| compound | space group | method | remark | theoretical minimum vertical gap between the valence and conduction bands [eV] |
|---|---|---|---|---|
| PrCdPO | R-3m | hybrid DFT (HSE06) | 4f levels left out | 2.11 |
| Sn3GeO8 | Immm | hybrid DFT (HSE06) | - | 2.84 |